DD-PBE0 on HSE06 geometries run on monoclinic HfO2 (P21/c), interstitial W, charge +1, spin 1/2, about C1 symmetry, nucleus: O with 3 Hf at 2.03 to 2.12 Å, 2.93 Å from the atom with the most spin finished: ¹⁷O isotropic hyperfine coupling constant = -21.0 MHz, ¹⁷O anisotropic HFCC A_aniso (A∥ = A_iso + 2A_aniso) = -4.07 MHz, ¹⁷O quadrupolar coupling constant CQ = 0.91 MHz, net unpaired spin inside the atomic Voronoi polyhedron = 0.038 electrons
DD-PBE0 on HSE06 geometries run on α-quartz silicon(IV) oxide (P3221, trigonal), Mg–P defect pair (Mg_Si–P_Si), charge 0, spin 1/2, about C1 symmetry, nucleus: O with 1 Si at 1.58 Å and 1 Mg at 1.86 Å, 2.81 Å from the atom with the most spin (remark: HSE06, which gave the structure, may spread the hole too far) finished: ¹⁷O isotropic hyperfine coupling constant = -13.2 MHz, ¹⁷O anisotropic HFCC A_aniso (A∥ = A_iso + 2A_aniso) = -7.66 MHz, ¹⁷O quadrupolar coupling constant CQ = 1.65 MHz, net unpaired spin inside the atomic Voronoi polyhedron = 0.042 electrons
DD-PBE0 on HSE06 geometries run on InGaZnO4 (P2/m), N on O's site next to Zn on Ga's site, Ga and Zn ordered in rows, charge +3, spin 1/2, on the O site with 1 Ga and 3 In at a mean 2.15 Å, about C1 symmetry, nucleus: O with 1 N at 1.35 Å and 3 Zn at 2.07 to 2.19 Å, 1.35 Å from the atom with the most spin finished: ¹⁷O isotropic hyperfine coupling constant = -13.8 MHz, ¹⁷O anisotropic HFCC A_aniso (A∥ = A_iso + 2A_aniso) = -22.5 MHz, ¹⁷O quadrupolar coupling constant CQ = -11.5 MHz, net unpaired spin inside the atomic Voronoi polyhedron = 0.116 electrons
PBEsol on HSE06 geometries run on corundum (aluminum(III) oxide), Fe on the Al site, charge -2, spin 3/2, about C3 symmetry, nucleus: O with 3 Al at 1.78 to 1.89 Å and 1 Fe at 2.29 Å, 2.29 Å from the atom with the most spin, mean of 3 alike finished: ¹⁷O isotropic hyperfine coupling constant = -13.2 MHz, ¹⁷O anisotropic HFCC A_aniso (A∥ = A_iso + 2A_aniso) = -2.06 MHz, ¹⁷O quadrupolar coupling constant CQ = 2.44 MHz, net unpaired spin inside the atomic Voronoi polyhedron = 0.038 electrons
DD-PBE0 on HSE06 geometries run on hafnium(IV) silicate (HfSiO4) (I41/amd, tetragonal), Al on the Si site, charge 0, spin 1/2, about Cs symmetry, nucleus: O with 1 Al at 1.82 Å and 2 Hf at 2.20 to 2.35 Å, with the most spin (remark: a lower, rearranged state exists) finished: ¹⁷O isotropic hyperfine coupling constant = -49.0 MHz, ¹⁷O anisotropic HFCC A_aniso (A∥ = A_iso + 2A_aniso) = -127 MHz, ¹⁷O quadrupolar coupling constant CQ = -14.8 MHz, net unpaired spin inside the atomic Voronoi polyhedron = 0.860 electrons